## Li-Hf-Re compound LiHf3Re2 in Fd-3m
r²SCAN+rVV10 results
r2SCAN+rVV10 work of adhesion W_ad with α-Al₂O₃(0001): 2.86 J/m²
r2SCAN+rVV10 adhesion-to-cohesion ratio on (0001) sapphire: 0.63

## zirconium telluride Zr3Te in Amm2, partner: sapphire(0001)
r²SCAN+rVV10 results
r2SCAN+rVV10 work of adhesion W_ad with α-Al₂O₃(0001): 0.34 J/m²
r2SCAN+rVV10 adhesion-to-cohesion ratio on (0001) sapphire: 0.31

## tantalum chromium germanide Ta2Cr3Ge in R-3m
r²SCAN+rVV10 results
r2SCAN+rVV10 work of adhesion W_ad with α-Al₂O₃(0001): 3.86 J/m²
r2SCAN+rVV10 adhesion-to-cohesion ratio on (0001) sapphire: 0.55

## hafnium phosphide Hf3P in Cmcm, partner: sapphire(0001)
r²SCAN+rVV10 results
r2SCAN+rVV10 work of adhesion W_ad with α-Al₂O₃(0001): 1.97 J/m²
r2SCAN+rVV10 adhesion-to-cohesion ratio on (0001) sapphire: 0.44
DFT (r2SCAN+rVV10) interface energy on (0001) sapphire: 2.42 J/m²

## zirconium phosphide Zr3P in Pnma, partner: sapphire(0001)
r²SCAN+rVV10 results
r2SCAN+rVV10 work of adhesion W_ad with α-Al₂O₃(0001): 2.28 J/m²
r2SCAN+rVV10 adhesion-to-cohesion ratio on (0001) sapphire: 0.53
DFT (r2SCAN+rVV10) interface energy on (0001) sapphire: 1.99 J/m²